Simulation summary

* amorphous HfO2 with 6.7 OH per nm², reaction [C4H9S]* + Hf(NEtMe)4 → NEtMe* + [C4H9S]Hf(NEtMe)3 (Hf(NEtMe)4 = tetrakis(ethylmethylamido)hafnium) at a full inhibitor layer of butanethiol (bound by BuSH + OH* → C4H9S* + H2O; 3.3 per nm²), less one molecule per cell,, 1.19 nm² cell: HSE06-D3(BJ)//r2SCAN+rVV10 (remark: not checked against measurements; an unconfirmed saddle; one patch of a glass that a learned potential made) ΔE‡ relative to the separated reactants 0.37 eV, reaction barrier from the adsorbed state 1.61 eV